| compound | symmetry | case | method | calculated band gap E_g [eV] | expt. |
|---|---|---|---|---|---|
| AuBiF6 | Fm-3m | - | HSE06 | 0.00 | - |
| InAl4AsSb4 | Imm2 | on the lattice of GaAl4AsSb4 | GW (G0W0@r2SCAN) | 1.90 | - |
| monoclinic LaTaO4 | - | - | HSE06 | 5.00 | - |
| Zr2GePTe2 | P-4m2 | - | HSE06+D3(BJ) | 0.00 | - |
| LiCuGeSe3 | P1 | - | HSE06 | 1.35 | - |
| Zr2Al3 | Fdd2 | -3% biaxial strain in the (001) plane, other dimensions held | LDA | 0.00 | - |
| Zr2GaB | R-3m | - | LDA | 0.00 | - |
| α-GeSe | Pnma | +1.5% uniaxial strain along [010], other dimensions held | HSE06 | 1.56 | unstrained GeSe (orthorhombic, Pnma): band gap = 1.16 eV |